{"compound": "BaHo2PdO5", "space_group": "#127", "system": "(101) face, outermost layer Ho, subsurface O", "method": "r2SCAN", "surface energy [J/m^2]": 1.37}
{"compound": "AgCuGeSe3", "space_group": "#9", "system": "Ag antisite on the Cu site (Ag(Cu)), at the chemical potential limit most favorable to the defect", "method": "r2SCAN with HSE06 band edges", "formation energy for EF in the middle of the band gap [eV]": 0.13}
{"compound": "ZrO2", "system": "Ge migration by the interstitial mechanism, monoclinic, charge +4", "method": "RPA+ on r2SCAN's orbitals", "remark": "this method missed its lab check", "activation energy for migration in the (1 0 0) plane [eV]": 2.73}
{"compound": "Yb2Ge", "space_group": "#62", "system": "(210) face, outermost layer Ge, subsurface Yb", "method": "r2SCAN", "surface energy [J/m^2]": 0.91}
{"compound": "CdGaAsS", "space_group": "#160", "system": "(11-20) face, outermost layer CdGaAsS, subsurface CdGaAsS, from the bulk band edges", "method": "HSE06", "ionization potential [eV]": 5.67}
{"compound": "Hf4TiN5", "space_group": "I4/m", "system": "(100) surface, ending in HfN over HfN and TiN", "method": "r2SCAN", "tensile surface stress τ averaged over in-plane directions [N/m]": 3.2}
{"compound": "pyrochlore In2Ge2O7", "system": "O interstitial (O(i))", "method": "HSE06", "charge-state transition level (+2/0) referenced to the VBM [eV]": 1.03, "charge-state transition level (+2/0) under the CBM [eV]": 2.06}
{"compound": "α-MnC2O4·2H2O", "system": "(20-1) face, outermost layer 2 H, subsurface O and MnC2O4", "method": "r2SCAN+U+rVV10", "surface energy [J/m^2]": 0.43}
{"compound": "ordered Sr0.5Ca1.5Ge", "space_group": "#26", "system": "hole self-trapping", "method": "r2SCAN", "remark": "no self-trapped carrier was found", "self-trapping energy [eV]": 0.00}
{"compound": "C12H12BIN8Pb", "space_group": "#2", "system": "(1-11) face, outermost layer H (out of BC3NH3), subsurface C (out of C2N2H), H (out of NH), CH, H (out of PbCH2), a half layer of N, PbCH (out of PbCH2), C, C, N (out of NH), CN2H (out of C2N2H), NH, C2H, BC3NH2 (out of BC3NH3) and CN2H2I, from the bulk band edges", "method": "r2SCAN+rVV10", "ionization potential [eV]": 4.98}
{"compound": "TmFeO3", "space_group": "Pnma", "system": "(100) surface, ending in 2 O over Tm, from the bulk band edges", "method": "HSE06", "remark": "4f levels left out", "ionization potential [eV]": 6.91}
{"compound": "BaRh2Si2", "space_group": "#14", "system": "(100) face, outermost layer Si, subsurface Rh", "method": "r2SCAN", "work function Φ [eV]": 4.12}
{"compound": "In2SnO5", "space_group": "#63", "system": "Sn vacancy (V(Sn))", "method": "HSE06", "charge-state transition level (+1/0) referenced to the VBM [eV]": 1.27, "charge-state transition level (+1/0) under the CBM [eV]": 1.66, "charge-state transition level (0/-1) referenced to the VBM [eV]": 1.46, "charge-state transition level (0/-1) under the CBM [eV]": 1.47}
{"compound": "half-Heusler ZrRhSb", "system": "Se-on-Sb substitution (Se(Sb)), at the chemical potential limit most favorable to the defect", "method": "r2SCAN with HSE06 band edges", "remark": "further charges may be stable", "formation energy for EF in the middle of the band gap [eV]": 0.95}
{"compound": "wurtz-stannite AgCd2GaS4", "system": "(100) face, outermost layer AgGaS2, subsurface S, from the bulk band edges", "method": "r2SCAN", "ionization potential [eV]": 6.19}
{"compound": "MgNb2O6", "space_group": "Pbcn", "system": "Nb on Mg's site", "method": "DD-RSH-CAM", "ZPL position for hole capture by a center of charge +2 [eV]": 4.02, "Franck–Condon shift for hole capture at charge +2 [eV]": 0.97, "mean energy of the phonons coupled to hole capture by a centre of charge +2 [meV]": 94, "Huang–Rhys factor (lower bound) for hole capture in the +2 charge state": 10.4, "classical hole capture barrier (q = +2) [eV]": 2.39, "peak photon energy emitted if hole capture by the +2 charge state is radiative [eV]": 3.05}
{"compound": "La5Si2P2", "space_group": "Cmce", "system": "(001) surface, ending in 2 La over Si", "method": "r2SCAN+rVV10", "tensile surface stress τ averaged over in-plane directions [N/m]": 0.7}
{"compound": "RbSn2(PO4)3", "space_group": "R-3", "system": "Rb vacancy, site 3a at 0 0 0", "method": "r2SCAN with HSE06 band edges", "remark": "further charges may be stable", "emission linewidth at 300 K for electron capture by the 0 charge state [eV]": 0.84}
{"compound": "CaSnO3", "space_group": "#62", "system": "Ca interstitial (Ca(i))", "method": "HSE06", "remark": "further charges may be stable", "charge-state transition level (+2/+1) referenced to the VBM [eV]": 4.10, "charge-state transition level (+2/+1) under the CBM [eV]": 0.09, "charge-state transition level (+1/0) referenced to the VBM [eV]": 4.16, "charge-state transition level (+1/0) under the CBM [eV]": 0.02}
{"compound": "Y5SbTe5", "space_group": "C2/m", "system": "(001) surface, ending in YTe over YTe and YSb", "method": "r2SCAN+rVV10", "work function Φ [eV]": 2.77}
{"compound": "SrGd2O4", "space_group": "#62", "system": "neutral Gd vacancy (V(Gd)), Gd-rich growth conditions, 4c site at fractional coordinates (0.42, 0.25, 0.39)", "method": "r2SCAN", "change in net magnetisation [Bohr magnetons]": 4}
{"compound": "ZnTi3N2", "space_group": "#194", "method": "r2SCAN", "nearest-neighbour Ti–N distance [Å]": 2.03, "nearest-neighbour Zn–Ti distance [Å]": 2.80}
{"compound": "ScIn(BO3)2", "space_group": "#148", "system": "In antisite on the Sc site (In(Sc)), at the chemical potential limit most favorable to the defect", "method": "r2SCAN with HSE06 band edges", "remark": "further charges may be stable", "formation energy for EF in the middle of the band gap [eV]": 0.07}
{"compound": "antiperovskite La3InO", "space_group": "#221", "system": "(110) face, outermost layer a half layer of La, subsurface LaInO", "method": "r2SCAN+rVV10", "surface energy [J/m^2]": 1.29}